Computed values

According to PBE, yttrium nickel boride (YNi2B2) (C2/c) has an E_f of -0.57 eV per atom.
According to HSEsol, magnesium zinc selenide (Mg3ZnSe4) (I-42m) has a magnetization M of 0.00 Bohr magnetons per atom.
At the HSE06 level, nickel chromium oxide (NiCrO3) (R3c) shows a calculated E_gap of 0.00 eV.
According to r²SCAN, uranium iron phosphide (UFe4P12) (Im-3) has an E_f of -0.55 eV per atom.
At the r²SCAN+U level, manganese tin oxide (MnSn2O6) (P4_2/mnm) shows a largest atomic magnetic moment of 2.66 μ_B, a saturation magnetization of 0.35 T and an E(lowest non-FM order) − E(FM) of 3 meV per magnetic atom.
At the r²SCAN+U level, actinium iron aluminum oxide (Ac2FeAlO6) (P4/mmm) shows a volume of 12.1 Å3/atom.
At the r²SCAN level, HfAuAl intermetallic (P4_122) (ISPIN = 1) shows a G-modulus of 80 GPa and a Young's modulus E of 204 GPa.
At the r²SCAN level, potassium palladium fluoride (KPdF3) (Pnma) shows a volume of 15.3 Å3/atom.